Calculated properties

AM05 predicts that wurtzite AlSb [P63mc] has an electron band mass of 0.15 m_e. When AlSb (F-43m) is measured, the electron mass is 0.3 m_e (mean value).
PBE0@PBE gives rhombohedral ZnSnO3 [R3c, No. 161] (under biaxial strain of -1.2% in the (0001) plane) a calculated minimum vertical band gap of 3.577 eV. Measurements on unstrained ZnSnO3 (R3c) find a band gap of 3.4 eV.